With PET-OMat-S (machine-learned potential), we obtain for Cr2S3 (R-3, no. 148) a cell volume per atom of 17.1 A^3/atom.